Simulation summary

w-BN in P6$_3$mc, biaxial ε$_∥$ = -1%, (10$\bar{1}$0) plane; PBEsol; E$_{strain}$ 4.103 meV atom⁻¹; mean in-plane stress σ$_∥$ (positive = tensile) -10.86 GPa
InGa$_2$P$_3$ in P3m1, uniaxial strain ∥ [0001]: -3%; PET-OMat-S (machine-learned potential); E$_{strain}$ 8.217 meV atom⁻¹; stress along the uniaxial loading direction (positive for tension) -3.833 GPa
half-Heusler LuNiSb, biaxial ε$_∥$ = +1.2%, (111) plane; PBEsol; E$_{strain}$ 3.469 meV atom⁻¹; mean in-plane stress σ$_∥$ (positive = tensile) 2.396 GPa
Ti$_2$Mo$_2$CN in Imm2, biaxial ε$_∥$ = -1.6%, (100) plane; PET-OMat-S (machine-learned potential); E$_{strain}$ 8.514 meV atom⁻¹; mean in-plane stress σ$_∥$ (positive = tensile) -6.927 GPa
tetragonal SrTiO$_3$ in I4/mcm, biaxial ε$_∥$ = -1%, (001) plane; PBE; E$_{strain}$ 2.580 meV atom⁻¹; mean in-plane stress σ$_∥$ (positive = tensile) -3.105 GPa
Ga$_3$AlAs$_4$ in Pm, +2% biaxial (001) strain at constant perpendicular cell length; PBEsol (remark: doubtful); E$_{strain}$ 9.616 meV atom⁻¹
Ta$_3$VO$_{10}$ in Pm, biaxial ε$_∥$ = +1%, (001) plane; PBE; E$_{strain}$ 1.833 meV atom⁻¹; mean in-plane stress σ$_∥$ (positive = tensile) 2.325 GPa
NbOCl$_3$ in P4$_2$/mnm, biaxial ε$_∥$ = -2.4%, (001) plane; PET-OMAD-S+D3(BJ) (machine-learned potential); E$_{strain}$ 2.743 meV atom⁻¹; mean in-plane stress σ$_∥$ (positive = tensile) -1.001 GPa
rock-salt SrTe in Fm-3m, +2.4% uniaxial strain along [001]; SevenNet-0 (machine-learned potential); E$_{strain}$ 3.293 meV atom⁻¹; stress along the uniaxial loading direction (positive for tension) 1.108 GPa
RuPt in P4/mmm, biaxial ε$_∥$ = -1.6%, (001) plane; r2SCAN (remark: doubtful); E$_{strain}$ 10.79 meV atom⁻¹
Au$_3$CuSn$_4$ in C2/m, biaxial ε$_∥$ = +1%, (001) plane; SevenNet-0 (machine-learned potential); E$_{strain}$ 0.634 meV atom⁻¹; mean in-plane stress σ$_∥$ (positive = tensile) 0.455 GPa
W$_2$MoSi$_6$ in C2/m, biaxial ε$_∥$ = -0.5%, (010) plane; MACE-MPA-0 (machine-learned potential); E$_{strain}$ 1.284 meV atom⁻¹; mean in-plane stress σ$_∥$ (positive = tensile) -3.044 GPa
SiGe in P3m1, biaxial ε$_∥$ = +1.5%, (0001) plane; GFN1-xTB (tight binding); E$_{strain}$ 4.825 meV atom⁻¹; mean in-plane stress σ$_∥$ (positive = tensile) 2.187 GPa
cubic perovskite BaTiO$_3$, biaxial ε$_∥$ = -4.5%, (110) plane; PBE; E$_{strain}$ 67.58 meV atom⁻¹; mean in-plane stress σ$_∥$ (positive = tensile) -19.87 GPa
Ti2AlN in P63/mmc, +0.5% biaxial strain in the (10-10) plane; SevenNet-0 (machine-learned potential); E$_{strain}$ 0.450 meV atom⁻¹; mean in-plane stress σ$_∥$ (positive = tensile) 1.077 GPa
LiH in Fm-3m, +1.6% uniaxial strain along [111], other dimensions held; PBEsol; E$_{strain}$ 0.398 meV atom⁻¹; stress along the uniaxial loading direction (positive for tension) 1.619 GPa